Calculated properties

| Formula | Space group | Functional | Calculated energy band gap [eV] |
|---|---|---|---|
| cesium potassium palladium carbide (Cs₂K₄Pd₃C₆) | C2/m | HSE06 | 2.36 |